First-principles data

Within HSE06 + SOC, holes in Cu3SbSe4 [I-42m] is found to have a maximum power factor per unit relaxation time (PF/τ) for Seebeck magnitudes ≥ 100 μV/K at 600 K of 26 ×10¹⁰ W/(m K² s). Positive charge carriers (holes) in CaFe2O4-type CaGa₂O₄ was studied in HSE06 + SOC, where its maximum PF/τ at 300 K equals 20 ×10¹⁰ W/(m K² s), its maximum PF/τ at 600 K equals 26 ×10¹⁰ W/(m K² s) and its maximum PF/τ at 900 K equals 30 ×10¹⁰ W/(m K² s). Within r2SCAN + SOC, electron carriers in Bi₂MgTe₄ [R3̄m] (remark: The undoped crystal's own electrons and holes change the coefficient by 10 μV/K or more up to 10¹⁹ per cm³ at 600 K and up to 10¹⁹ at 900 K, and the second set's often at heavier doping and lower temperature too. Those values hang on the gap, and on giving electrons and holes the same relaxation time. r2SCAN usually makes a gap too narrow. HSE06 gives these bands a gap of 0.32 eV) is found to have a maximum power factor per unit relaxation time (PF/τ) for Seebeck magnitudes ≥ 100 μV/K at 300 K of 2.3 ×10¹⁰ W/(m K² s), a maximum power factor per unit relaxation time (PF/τ) for Seebeck magnitudes ≥ 100 μV/K at 600 K of 6.4 ×10¹⁰ W/(m K² s) and a maximum power factor per unit relaxation time (PF/τ) for Seebeck magnitudes ≥ 100 μV/K at 900 K of 17 ×10¹⁰ W/(m K² s). Electron carriers in BiCuOSe [P4/nmm] was studied in HSE06 + SOC, where its maximum power factor per unit relaxation time (PF/τ) for Seebeck magnitudes ≥ 100 μV/K at 300 K equals 3.5 ×10¹⁰ W/(m K² s), its maximum power factor per unit relaxation time (PF/τ) for Seebeck magnitudes ≥ 100 μV/K at 600 K equals 16 ×10¹⁰ W/(m K² s) and its maximum power factor per unit relaxation time (PF/τ) for Seebeck magnitudes ≥ 100 μV/K at 900 K equals 49 ×10¹⁰ W/(m K² s).